DFT results

At the optPBE-vdW level, a freestanding sheet of RuTlOCl₄ (C2/m) (1L) (remark: doubtful: it includes the strain energy of another functional's geometry) shows a formation energy per atom of -0.87 eV atom⁻¹.
According to hybrid DFT (HSE06), Sn₄Se₄S (Cm) (remark: doubtful: it includes the strain energy of another functional's geometry) has a formation energy per atom of -0.33 eV atom⁻¹.